With r2SCAN on r2SCAN+rVV10 geometries, we obtain for a C atom (bonded to O and Co) of intact adsorbed CoCp(CO)2 on bare AlN(10-10) (coverage 1.08 per nm²) (remark: less sure, as electrons probably drifted into a level that the hole pulls down) a Bader charge of C with the core hole (hole charge included) of 0.14 e and a gain in QTAIM electron population of the adsorbate due to the core hole (exaggerates the charge transfer) of 0.30. Calculations on AlSb (F-43m) with Cd on 6.25% of the Al sites (1.1×10²¹ cm⁻³) (periodic array of neutral dopants, at the undoped r2SCAN+rVV10 lattice, no spin-orbit coupling) with TASK on r2SCAN geometries (remark: not checked against measurements) yield a calculated host E_g without dopants of 2.083 eV. With rev-vdW-DF2, we obtain for the band of the rock of CH3 bonded to N (the lower in wavenumber of 2 such; one mode per cell) at the reacting site after the step N-Hf(NH2)(NEtMe)2* + NH3 → N-Hf(NH2)2(NEtMe)* + HNEtMe (earlier: Hf(NEtMe)4 binds at N-H and loses NEtMe as HNEtMe, then NH3 replaces the grafted group's NEtMe with NH2, releasing HNEtMe) on (0001) surface of β-Si₃N₄ bearing 6.0 NH₂ and 6.0 NH per square nanometer (1.5 nm² supercell) (remark: such values missed their lab check in r2SCAN+rVV10; the product may have lower forms) a harmonic wavenumber of 1077 cm-1. With ωB97M-V/SMD//B3LYP-D4, we obtain for the aqueous cleavage of the Si-O bond of Si(CH3)2(OH)-OSiH3 (a cluster model of a low-k organosilicate) by HO2⁻ (keeping its O-O bond) (3 further explicit waters, etchant at 1 mol/L, associative path) (remark: this method missed its lab check) an E_elec(RC) rel. to isolated reactants of -59.0 kJ/mol, a ΔE_elec of TS1 (Si-O formation) vs. separated reactants of -25.8 kJ/mol, an electronic energy of the intermediate adduct with respect to the isolated reactants of -38.8 kJ/mol, an E_el(TS2, Si–O cleavage) − E_el(separated reactants) of -13.0 kJ/mol and an electronic energy of the post-reaction complex with respect to the separated reactants of -53.3 kJ/mol. With LAK on r2SCAN geometries, we obtain for an In atom (bonded to 5 O; 3.88 Å from the defect) at an O vacancy (charge +2; the missing O was bonded to 1 In and 2 Ga; nearest metals Ga at 2.1 Å, Ga at 2.2 Å, In at 2.8 Å, In at 3.4 Å and In at 3.5 Å) in amorphous In-Ga-Zn oxide (In:Ga:Zn = 3:1:1) (remark: such values missed their lab check, which had only other elements; a learned potential made the glass) a ¹¹⁵In C_Q of 141 MHz. Calculations on substitutional H at a site 4.0 Å below the Rh(110) surface (H at the vacancy edge, cost of creating the vacancy included) with r2SCAN+rVV10 on rescaled rev-vdW-DF2 geometries (remark: the same calculation in rev-vdW-DF2 missed its lab check on pure metals) yield an E_subst(H_Rh) relative to ½ H₂(g) and Rh(s) of 1.54 eV and a seg. energy (ref. like site at depth 5.2 Å, negative favors this site) of -0.01 eV. With r2SCAN+rVV10 on rev-vdW-DF2 geometries, we obtain for an ordered monolayer of the phosphonic acid C8H19O3P (R-PO(OH)2 → RPO3* + H2, R = octyl) on bare (110) surface of NiAl (3.46 molecules per square nanometre, with 2 in the computational cell) (remark: not checked against measurements) a substrate workfunction (WF) before SAM deposition of 4.88 eV. With r2SCAN+rVV10, we obtain for a top Cu atom (originally bonded to 3 Br) carrying 1 Cl (the surface has 1 Br fewer) on (110)-oriented CuBr surface (surface unit cell of 1.78 nm²) (remark: the whole slab distorted, so it may not be the real surface) a Bader partial charge on the copper atom of 0.54 e, a Δz of the Cu atom (positive outward) of -0.01 Å, a shortest Cu–surface bond length of 2.35 Å and a CN of Cu to the surface (remaining bonds, excluding ligands) of 2.